* CH3OH on the (110) surface of molybdenum precovered with 12.5 CO species per nm², 1.12 nm² cell: rev-vdW-DF2 minimum adsorbate–surface O–Mo distance 2.25 Å, adsorbate C–H bond length 1.09 Å, adsorbate C–O bond length 1.47 Å, adsorbate O–H bond length 0.98 Å